compound  system  functional  remark  result
2H-phase MoSe₂ (P63/mmc) with 6.25% substitution of Sb for Se (dopant density 2.0×10²¹ cm⁻³)  bulk layered crystal, periodic array of neutral dopants, at the undoped r2SCAN+rVV10 lattice, no spin-orbit coupling  r²SCAN on r²SCAN+rVV10 geometries  not checked against measurements  undoped-host energy of the conduction valley 0.25 of the way from K toward H, measured from the CBM 0.179 eV; change on doping in the energy of the conduction valley at 0.25 of the way from K to H relative to the band edge 0.067 eV; K valley depth below the valence band maximum (undoped host) 0.323 eV
WS₂ (2H polytype, P63/mmc) containing 7.7×10²⁰ Sb atoms per cm³ on 2.08% of its S lattice sites  bulk layered crystal, periodic array of neutral dopants, at the undoped r2SCAN+rVV10 lattice, no spin-orbit coupling  TASK on r²SCAN+rVV10 geometries  not checked against measurements  undoped-host energy of the conduction valley 0.25 of the way from K toward H, measured from the CBM 0.022 eV; change on doping in the energy of the conduction valley at 0.25 of the way from K to H relative to the band edge 0.062 eV